Calculated properties

According to hybrid DFT (HSE06), a nanosheet of In3AlGa2Se6 has a calculated energy band gap of 2.67 eV.
According to DFT-PBEsol, fcc rhodium has a B0 of 297 GPa. In experiments on Rh (Fm-3m), the bulk modulus is 276 GPa (fcc, 298 K, annealed).
At the DFT-PBEsol level, WGeSi (space group I4mm) shows an average DOS within approximately ±0.2 eV of the Fermi level of 0.158 states/eV per atom and an average Fermi velocity of 5.020 10⁵ m/s.
According to PET-MAD-S 1.6 (machine-learned potential), a substitutional Ga impurity at the In site in ordered Sc0.75In0.25N (space group Pmmm) (on 1 of 4 sublattice sites) has a ΔE_sub of -0.28 eV.